Simulation summary

According to rev-vdW-DF2, an ordered monolayer of the phosphonic acid C11H26NO3P (R-PO(OH)2 → RPO3H* + ½ H2, R = 11-aminoundecyl) on bare Al(111) (3.63 molecules per nm², 1 per cell) (remark: this kind of calculation missed its lab check; such tilts were far too large) has a θ_tilt of the chains (vs surface normal) of 51 °.
At the rev-vdW-DF2 level, an ordered monolayer of the phosphonic acid C18H39O3P (R-PO(OH)2 → RPO3H* + ½ H2, R = octadecyl) on bare Nb(110) (4.34 molecules per nm², 1 per cell) (remark: this kind of calculation missed its lab check; such tilts were far too large) shows a θ_tilt of the chains (vs surface normal) of 41 °.